First-principles data

According to r2SCAN+rVV10, Pca2₁ Hf<sub>0.5</sub>Zr<sub>0.5</sub>O<sub>2</sub> with Al on 6.25% and Ta on 6.25% of the cation sites (unstressed, a single quasi-random Hf<sub>14</sub>Zr<sub>14</sub>Al<sub>2</sub>Ta<sub>2</sub>O<sub>64</sub> supercell, uniform P reversal in which polar and spacer layers trade places) (remark: not checked against measurements; another path to the same state is lower) has a switching barrier E<sub>b</sub> of 55.2 meV per formula unit.